DFT results

According to SG4, SrAuH3 (space group R3m) (remark: doubtful: the gap is so narrow that the bands may be inverted) has a harmonic mean of the directional hole effective masses of 0.776 m₀.
At the PET-OMAD-S (machine-learned potential) level, MoMn2Si (space group Fm-3m) shows a bulk elastic modulus of 265 GPa.
At the MACE-MPA-0+D3(BJ) (machine-learned potential) level, trigonal TiBaAs2O8 (space group P-3) shows an E_form of -2.3 eV per atom.
At the HSE06 hybrid DFT level, TiP-type ZrAs shows an electronic density of states near the Fermi level (within about 0.2 eV) of 0.243 states/eV per atom.
According to DFT (PBEsol), triclinic LiSn2Br5 (lithium tin bromide) (space group P1) has a density ρ of 4.208 g/cc, an average nearest-neighbor distance of 2.659 angstrom, a lattice parameter a of 5.999 angstrom, a b-axis length of 6.980 angstrom, a cell length c of 7.002 angstrom and a mean radius of the first coordination shell around the bromine site of 2.904 angstrom.
At the DFT (PBEsol) level, triclinic SnO2 (tin oxide) (space group P1) shows an average electronic part of the relative permittivity of 2.588 and a long-wavelength refractive index n∞ averaged over polarisation directions of 1.609. Measurements on SnO2 (rutile, P42/mnm) find an electronic permittivity of 4 and a refractive index of 2.006.
At the HSE03 level, monoclinic Ba-Sr-Sn compound Ba3Sr5Sn16 (space group Pm) shows an excess enthalpy over a mechanical mixture of Pnma BaSn2 and Pnma SrSn2 of 21.78 meV per atom.
According to r²SCAN+rVV10, tetragonal BaPtNiAs2 (barium platinum nickel arsenide) (space group I-4m2) has an average volume per atom of 21 Å3/atom.
At the r2SCAN meta-GGA level, cubic Sc6Ga2N (scandium gallium nitride) (space group Fm-3m) (under biaxial strain of +1% in the (001) plane) shows an average volume per atom of 19 Å3/atom.
At the r²SCAN+D3(BJ) level, trigonal InSnPSe (space group P3m1) shows a CBM effective mass of 0.09 m₀.
According to DFT (PBEsol), rhombohedral Pb4SSe3 (space group R-3m) has an average volume per atom of 28 Å3/atom.
At the r²SCAN+SOC level, cubic Ti-Pd-Cu-Ga compound TiPdCuGa (space group F-43m) shows a computed VBM–CBM gap of 0.0 eV.
According to DFT (PBEsol), tetragonal Mg-Ni-In compound MgNi2In (space group P4/mmm) has a Drude ħω_p (c-axis component) of 6.452 eV, a directionally averaged resistivity–mean free path product of 8.124 10⁻¹⁶ Ω m², a ρ0λ within the basal plane of 8.239 10⁻¹⁶ Ω m², a product of resistivity and electron mean free path along the c direction of 7.904 10⁻¹⁶ Ω m², a relative energy E_rel (reference: Fm-3m structure) of 20.44 meV per atom and a Hill-averaged Poisson ratio of 0.340.
At the PBEsol+DMFT level, orthorhombic Zr-Cr-Ir compound Zr2CrIr (space group Cmmm) shows a largest local d moment surviving at long times in the paramagnet of 1.233 μB, a maximum short-time (τ = 0) d-shell moment of 2.343 μB and a m*/m_band of 1.883.
At the DFT (PBEsol) level, tetragonal NaZn2AlS4 (sodium zinc aluminum sulfide) (space group I-42m) shows an E_form of -1.0 eV per atom.
According to r²SCAN+D4, RbSbTe2 (space group R3m) has an average volume per atom of 37 Å3/atom.
At the r²SCAN+D3(BJ)-ATM level, tetragonal In5P2As3 (space group I-4m2) shows a CBM effective mass of 0.04 m₀.
At the PET-OMAD-S (machine-learned potential) level, AgMg2GaO4 (space group I-42m) shows an average volume per atom of 13 Å3/atom.
At the PET-OMAD-S (machine-learned potential) level, trigonal K2AgRhH6 (potassium silver rhodium hydride) (space group P-3m1) shows an E_form of -0.3 eV per atom.
At the rVV10 level, monoclinic VHfSe2Te2 (space group P2/m) (cell parameters taken from HfZrSe2Te2) shows a net magnetization of 0.2 Bohr magnetons per atom.
According to HSE12s, monoclinic MgBaB2O5 (space group C2) (under biaxial strain of +0.5% in the (100) plane) has a computed Eg (direct) of 6.785 eV, an elastic strain energy of 0.224 meV per atom and an average in-plane stress (tensile positive) of 0.548 GPa.
At the MACE-MPA-0 (machine-learned potential) level, tetragonal SnCd2SiSb4 (space group I-42m) shows an E_form of 0.0 eV per atom.
According to PET-MAD-S 1.6 (machine-learned potential), cubic Mg2Ge has an average volume per atom of 22 Å3/atom.
At the HSEsol level, hexagonal KIF2 (space group P63/mmc) (under biaxial strain of -1.5% in the (10-10) plane) shows a computed Eg (direct) of 2.909 eV, an elastic strain energy of 1.143 meV per atom and an average in-plane stress (tensile positive) of -0.486 GPa.